First-principles data

Q: What does r2SCAN+rVV10 give for the band of the O-H stretch of weakly hydrogen-bonded OH bonded to Si (the higher in wavenumber of 2 such; 2 modes per cell) at the reacting site after the step O-MoOCl3* + H → O-MoOCl2* + HCl (earlier: MoOCl4 binds at O-H and loses Cl as HCl) on α-cristobalite SiO2(101) surface with 4.9 single silanol groups per nm² (1.6 nm² surface cell) (remark: such values missed their lab check in r2SCAN+rVV10; the product may have lower forms)?
A: The position of the band's lowest-lying mode in the harmonic approximation is 3737 cm-1 and the harmonic frequency ω of the band's highest-frequency mode is 3769 cm-1.